DFT results

With transition-state theory on HSE06-D3(BJ)//r²SCAN+rVV10, we obtain for the reaction O-H* + SiHCl3 → O-SiHCl2* + HCl on amorphous SiO2 with 4.1×10¹⁴ OH/cm² (1.45 nm² periodic slab, gas held at 10 Pa) (remark: r2SCAN+rVV10 missed its lab check on sticking probabilities; one patch of a glass that a learned potential made; the adsorbed and transition states count from slightly different forms of the surface; the reference surface relaxed to a lower form; the slab has a lower form) a log10 of the net rate per site in s⁻¹, ignoring competing reactions (150 °C) of -3.6, a log10 of the net rate per site in s⁻¹, ignoring competing reactions (250 °C) of -3.3, a log10 of the net rate per site in s⁻¹, ignoring competing reactions (350 °C) of -3.0 and a log10 of the net rate per site in s⁻¹, ignoring competing reactions (450 °C) of -2.8.
Calculations on Zn-doped, O-deficient tetragonal ZrO2 (P42/nmc) with Zn on 6.25% of cation sites and compensating vacancies on 3.12% of O sites (unstressed, disorder represented by a single Zr30Zn2O62 quasirandom cell) with r²SCAN+rVV10 (remark: not checked against measurements) yield a mean optical permittivity of 5.00.
Calculations on a Ga atom (bonded to 5 O; to 4 O without the defect; 3.32 Å from the defect) at an O vacancy (charge 0; the missing O was bonded to 2 In and 1 Zn; nearest metals Zn at 1.6 Å, In at 1.9 Å, In at 1.9 Å, Ga at 3.3 Å and Zn at 3.6 Å) in amorphous InGaZnO4 (cooled at 3 K/ps) with LAK on r²SCAN geometries (remark: such values missed their lab check; a learned potential made the glass) yield a quadrupole coupling C_Q of ⁷¹Ga of -12.6 MHz.
Calculations on gaseous VCl2 with PBE0-D3(BJ) yield an energy of the broken-symmetry doublet relative to the quartet of 79.0 kJ/mol.